DFT results

| Formula | Space group | System | Method | Remark | Result |
|---|---|---|---|---|---|
| amorphous SiO2 with 4.1 OH per nm² | - | band of the bend of OH bonded to Si (the lower in wavenumber of 2 such; one mode per cell) at the reacting site before the step O-H* + O-Hf(C5H5)(NMe2)2* → (O)2Hf(C5H5)(NMe2)* + HNMe2 (earlier: HfCp(NMe2)3 binds at O-H and loses NMe2 as HNMe2), 1.5 nm² cell | r2SCAN+rVV10 | such values missed their lab check in r2SCAN+rVV10; one small patch, and a learned potential made the glass | harmonic frequency 1059 cm⁻¹; harmonic frequency with H replaced by D 792 cm⁻¹ |
| monoclinic ZrO2 | P21/c | Al on Zr's site next to interstitial H, charge -2, C1 symmetry, local vibrational mode: the highest of 3 | HSE06 at r2SCAN's lattice | - | harmonic wavenumber for a supercell of 72 lattice sites with single-k-point sampling 1507 cm⁻¹ |